First-principles data

- Hg₂CdSSe₂ (100) surface (Cmc2₁), 19.2 Å slab: PBEsol electron affinity 5.05 eV
- GaInPdBa (112̄0) surface (R3m), 4.5 Å slab: r2SCAN electron affinity 3.25 eV